Simulation summary

When sodium gallium hydride (NaGaH4) (I41/a, No. 88) is calculated with r2SCAN, the H2 removal energy averaged over the entire H2 content is 0.31 eV per molecule and the theoretical weight loss on complete H2 release is 4.17 %.